DFT results

When Cd3ZnTeSe3 in Amm2, orthorhombic is calculated with AM05, the calculated VBM–CBM gap is 0.74 eV. We ran DFT (PBEsol) on the carborundum(10-10) surface in P63/mmc, hexagonal (5.0 Å thin film) (remark: doubtful) and found that its vacuum work function is 5.84 eV. As measured, SiC (phase not stated) has a work function of 3.5 eV (effective Richardson value, thermionic emission).